formula & system & functional & remark & E$_{t}$ − E$_{v}$ (+1/0), a-InGa$_{3}$Zn$_{2}$O$_{8}$ [eV] \\
\hline
V_O + N near the interface of a-HfO$_{2}$ on a-InGa$_{3}$Zn$_{2}$O$_{8}$ & 6.3 angstroms inside the InGa$_{3}$Zn$_{2}$O$_{8}$ (amorphous) from interface 1 & TASK & one site in one model; the glass itself may hold the carrier; the same calculation in HSE06 missed its lab check & 0.51 \\